Calculated properties

- PdTiGe (P63mc), (11-20) facet, 8.4 Å thin film: WC (remark: doubtful: it includes the strain energy of another functional's geometry) surface formation energy 1.95 J/m²
- chalcopyrite zinc silicon diphosphide, Sb substitutional on Si, 1/8 substitution: LDA (remark: doubtful: it includes the strain energy of another functional's geometry) substitution energy E_sub 2.20 eV
- SnGe2Si13 (Cm), neutral Ge vacancy (next to 1 Ge, 2 Si and 1 Sn), 32-atom supercell: HSE06 computed energy separation between the highest filled and lowest empty states 0.000 eV
- Bi2TiHf3P2 (P3m1), (11-20) facet, 5.6 Å thin film: PBEsol (remark: doubtful) electronic DOS in a window of about ±0.2 eV centered on the Fermi energy 0.342 states/eV per atom